Compound & Space group & Case & Functional & Remark & Result \\
\hline
three-step thermal ALD of Ir on Ir(111) ([Ir(cod)(EtCp)] → HI → H$_2$) & - & doses: 10 Pa for 2 s then 100 Pa for 10 s then 100 Pa for 10 s, with 5 s purges, cod: 1,5-cyclooctadiene & a mean-field microkinetic model on rev-vdW-DF2 (worse than guessing on published processes) & this model missed its lab check; the model has no sink for the precursor's carbon, so any that stays limits growth; by-products leave only because the model's crowding weakens their binding; self-limited growth, with solid C favoured & net Ir GPC at 400 °C 0.86 atoms/nm² \\
hydroxylated monoclinic HfO2(-111), with 2.3 terminal OH and 2.3 bridging OH per nm² & - & F atom (bonded to C; one of 6 alike) of intact adsorbed octafluorocyclobutane, coverage 0.76 per nm² & HSE06 ΔSCF on r2SCAN+rVV10 geometries & not checked against measurements & F 1s core-level shift (CLS) from the line of F bound to C in gas-phase C$_4$F$_8$ -0.40 eV \\
Ge-substituted R3m InGaZnO$_4$ (Zn-site fraction 6.25%, dopant density 7.7×10²⁰ cm⁻³) & - & Ga and Zn ordered into separate layers, periodic impurities in the neutral charge state, lattice vectors from r2SCAN before doping, SOC off & DFT (r2SCAN) & the same calculation in HSE06 missed its lab check & electron optical mass parallel to c for the rigid-band host at equal carrier concentration 0.606 mₑ; optical effective mass for E ⊥ c (pure host, rigid bands, equal electron count) 0.458 mₑ \\
alpha-Al2O3 & R-3c & Se on O's site, net spin 1 μB at charge +5 and 0 μB at charge +4 & hybrid DFT (HSE06) & it has rearranged away from the named sites; an unsure charge correction; such energies were too low in their lab check & vertical emission energy for radiative electron capture at charge state +5 5.73 eV; vertical valence-band-to-defect transition energy, initial charge +5 2.39 eV \\
pristine RuAl(110) & - & surface Al atom (bonded to 6 Ru and 3 Al, and to Co of the adsorbate; level with the adsorbate-free surface's top heavy atom) beside intact adsorbed CoCp(CO)2, at a coverage of 1.00/nm² & r2SCAN+rVV10 & - & distance from Al to its nearest bonded Ru neighbour 2.56 angstrom; d$_{max}$(Al–Ru) 2.59 angstrom; minimum bond distance r$_{min}$(Al–Al) 2.94 angstrom; longest Al-Al bond distance 2.99 angstrom; distance from surface Al to the bonded Co atom of the adsorbate 2.54 angstrom \\
bare Mo(110) surface & - & reaction Mo(PhEt)2 → C16H19Mo* + H* (by C-H scission; Mo(PhEt)2 = bis(ethylbenzene)molybdenum) at a full inhibitor layer of 3-hexyne (bound by hexyne → C6H9* + ½ H2; 3.3 per nm²), less one molecule per cell,, 1.54 nm² surface unit cell & r2SCAN+rVV10 & not checked against measurements; a structure isn't fully relaxed & transition-state level, with the zero of energy at the separated reactants -0.03 eV; TS energy on the inhibited surface relative to that on the uninhibited surface, each at its best site 3.49 eV; ΔE$_{rxn}$ (separated reactants → adsorbed products) -1.31 eV \\
reaction Ni(dmap)2* → Ni(CH3N(CH2)CH2CH(CH3)O)(dmap)* + H* on Ni-terminated δ-Ni2Si(100) (axes b < a < c) & - & dmap: 1-dimethylamino-2-propoxide & r2SCAN+rVV10//rev-vdW-DF2 & the same calculation in rev-vdW-DF2 missed its lab check & activation energy from the adsorbed reactant 1.20 eV; apparent activation energy relative to the gas-phase reactant -1.84 eV \\
atomic Si adsorbed on Ru(0001) precovered with 11.8 F per nm² & - & 1.02 nm² cell & rev-vdW-DF2 & - & sum of net atomic Bader charges over the adsorbate 0.83 e; work function shift upon adsorption -0.01 eV; highest adsorbate normal-mode frequency (harmonic approximation) 278 1/cm \\
diamond cubic Si & Fd-3m & N on Si's site next to interstitial N, charge 0, atom: Si with 4 Si at 2.32 to 2.36 Å, 3.2 Å from the defect & HSE06 ΔSCF on r2SCAN geometries & such values missed their lab check; one k-point can split like atoms by about 0.3 eV; the frozen core may make Si's shifts 10 to 20% too large & ΔE$_B$(Si 2p) relative to the perfect crystal -0.17 eV \\
EtOH adsorbed on W(110), with half a layer of O in threefold hollows (2×1) & - & non-dissociative adsorption, θ = 0.88 nm⁻² & r2SCAN+rVV10 & - & adsorbate charge state from Bader charge analysis (net charge, electron gain negative) 0.06 e; Δφ upon adsorption -1.09 eV \\
hexagonal lanthanum sesquioxide & P-3m1 & Y$_\text{La}$, total magnetization (μB): 0 for q = 0, 1 for q = -1 & hybrid DFT (HSE06) & such energies were too low in their lab check & vertical absorption energy for exciting an electron from the defect at charge -1 to the conduction band 1.19 eV \\
a-Ga-Zn-O (cation ratio Ga:Zn = 1:5) & - & O atom (bonded to 1 Ga and 3 Zn; 3.68 Å from the defect) at interstitial H (charge -1; as a hydroxyl; nearest metals Zn at 2.5 Å, Zn at 2.6 Å, Zn at 2.7 Å, Zn at 3.0 Å and Zn at 3.0 Å) & HSE06 on r2SCAN geometries & such values missed their lab check; a learned potential made the glass; it may ionize in a larger cell; metals trap two of the electrons, and in HSE06 such forms are almost never as stable as charge +1 & ¹⁷O C_Q -2.86 MHz \\
gas-phase reaction ZrCpF3 → ZrCpF2 + F & - & - & a collision-limit estimate on PBE0-D3(BJ) & not checked against measurements & upper-bound log10 k(p→∞) at 200 °C, with k in s⁻¹ -49.1; upper-bound log10 k(p→∞) at 300 °C, with k in s⁻¹ -37.4; upper-bound log10 k(p→∞) at 400 °C, with k in s⁻¹ -29.2 \\
non-crystalline InGaZnO$_4$ & - & Ga atom (bonded to 4 O; 2.65 Å from the defect) at an O vacancy (charge +2; the missing O was bonded to 2 Ga and 1 Zn; nearest metals Zn at 1.9 Å, Ga at 2.1 Å, Ga at 2.7 Å, In at 3.6 Å and Ga at 3.8 Å) & HSE06 on r2SCAN geometries & such values missed their lab check; a learned potential made the glass; includes a lasting rearrangement of the glass & nuclear quadrupole coupling constant C_Q of ⁷¹Ga 26.0 MHz \\
(Ca, Si)-codoped w-Al$_{0.67}$Sc$_{0.33}$N with Ca on 4.17% and Si on 4.17% of cation sites & - & zero stress, single Al$_{28}$Sc$_{16}$Si$_2$Ca$_2$N$_{48}$ SQS, homogeneous polarization switching via the nonpolar h-BN-like phase & DFT (r2SCAN) & the same calculation in r2SCAN+rVV10 missed its lab check; real films switch at far lower fields & forward-switching intrinsic E$_c$, from the steepest gradient of the energy–polarization path 14.7 MV/cm; intrinsic coercive field for backward switching, from the steepest slope of the energy path 14.5 MV/cm \\
an isolated pair of neutral Rh and Os atoms & - & lowest electronic state found, spin-unrestricted & scalar-relativistic PBE0 & unlike r2SCAN's & twice the total spin projection (2S_z) at 0.8 Å 5; twice the total spin projection (2S_z) at 1.8 Å 1 \\
amorphous In-Ga-Zn oxide (In:Ga:Zn = 2:1:1) & - & O atom (bonded to 2 In and 1 Zn; to 2 In, 1 Ga and 1 Zn without the defect; 3.56 Å from the defect) at interstitial H (charge -1; as a hydroxyl; nearest metals Zn at 2.1 Å, Zn at 2.3 Å, Ga at 2.3 Å, In at 2.7 Å and In at 3.0 Å) & DFT (r2SCAN) & such values missed their lab check; a learned potential made the glass; it may ionize in a larger cell; metals trap two of the electrons, and in HSE06 such forms are almost never as stable as charge +1 & ¹⁷O C_Q 4.06 MHz; quadrupolar asymmetry parameter η$_Q$ 0.31 \\
a shorted capacitor of polar (Pca21) Hf0.5Zr0.5O2 (111) between V(111) electrodes & - & 6 cation planes thick, ordered alloy, bcc V strained to fit the film, abrupt single-domain model, polarization counted from cubic fluorite, planes counted from the interface that the polarization points away from & r2SCAN+rVV10 & not checked against measurements; an electrode reconstructed & out-of-plane polar shift between the cation and anion sublattices at cation layer 1 0.18 angstrom; out-of-plane polar shift between the cation and anion sublattices at cation layer 2 0.18 angstrom; out-of-plane polar shift between the cation and anion sublattices at cation layer 3 0.18 angstrom; out-of-plane polar shift between the cation and anion sublattices at cation layer 4 0.18 angstrom; out-of-plane polar shift between the cation and anion sublattices at cation layer 5 0.17 angstrom; out-of-plane polar shift between the cation and anion sublattices at cation layer 6 0.17 angstrom \\
N-vacancy defect near the interface of pseudomorphically strained Al$_{0.25}$Ga$_{0.75}$N on GaN(0001) & - & 6.2 Å into the GaN from interface 2 (N-face (000-1) GaN against Al$_{0.25}$Ga$_{0.75}$N), site bonded to 4 Ga & TASK & one site in one model; one charge is only metastable; the same calculation in HSE06 missed its lab check & energy of the +3/+1 transition level relative to the valence-band edge of GaN -0.03 eV; energy of the +2/+1 transition level relative to the valence-band edge of GaN -0.12 eV \\
the gas-phase reaction BiPh3 → BiPh2 + Ph & - & - & ωB97M-V//PBE0-D3(BJ) & not checked against measurements & enthalpy of bond dissociation at 298 K 256.4 kJ mol⁻¹; Gibbs energy change on reaction at 298 K and 1 bar 198 kJ mol⁻¹; Gibbs energy change on reaction at 500 K and 1 bar 155 kJ mol⁻¹; Gibbs energy change on reaction at 700 K and 1 bar 113 kJ mol⁻¹ \\
Si0.5Ge0.5(100)-(2×1), with one H on each dimer atom & - & etch step (*GeH)(*Si)2SiH + H2O(g) → (*GeH)(*Si)SiH(OH) + *SiH (H2O breaking the Si-Si back bond), at the Si that starts bonded to H at 1.49, Si at 2.35, Si at 2.36 and Ge at 2.46 Å, whose 2.36 Å bond breaks, 1.22 nm² cell & RPBE//r2SCAN+rVV10 & not checked against measurements; one random arrangement of the alloy & initial-state adsorption energy E$_{ad}$ (negative for binding) 0.11 eV; energy of reaction (infinitely separated reactants to product) 0.27 eV; reaction energy from separated reactants to product at the most favorable site found 0.23 eV \\
a regular O atom near the interface of amorphous Al2O3 on amorphous InGa3Zn2O8 & - & 1.6 Å into the amorphous InGa3Zn2O8 from interface 2, total charge +1, reaction: O-H → H on another O, sought towards the channel's middle & HSE06 + transition-state theory with a kT/h prefactor & one path at one site in one model; not checked against measurements & decadic logarithm of the forward rate constant in 1/s, corrected for zero-point energy, at 125 °C 7.2; decadic logarithm of the forward rate constant in 1/s, corrected for zero-point energy, at 400 °C 9.8 \\
Al$_2$Ti & Cmmm & Al$_\text{i}$, a < b setting & r2SCAN + defect scattering theory & not checked against measurements; a host atom left its site as it relaxed; another form has nearly the same energy & orientationally averaged specific residual resistivity (dilute limit) 16.1 μΩ cm per at.%; specific residual resistivity along the a axis (dilute limit) 10.3 μΩ cm per at.%; b-axis residual resistivity per atomic percent in the dilute limit 14.4 μΩ cm per at.%; Δρ$_0$,c per at.% in the dilute limit 23.5 μΩ cm per at.% \\
wurtzite Al$_{0.67}$Sc$_{0.33}$N doped with Ge (18.8% of cation sites), charge-compensated by cation vacancies (6.25% of cation sites) & - & 0 GPa, one Al$_{20}$Sc$_{16}$Ge$_9$N$_{48}$ quasirandom supercell, lowest of the unconstrained ferroelectric switching paths found, 48 formula units & HSE06 on r2SCAN+rVV10 geometries & - & calculated E$_g$ (at the transition state) 3.50 eV \\